{"formula": "Ir6SnGe2B6", "sg": "Fmmm", "xc": "optPBE-vdW", "remark": "doubtful: it includes the strain energy of another functional's geometry", "formation energy referenced to the I4/mmm phases of Ir2GeB2 and Ir2SnB2 [meV per atom]": 8.161}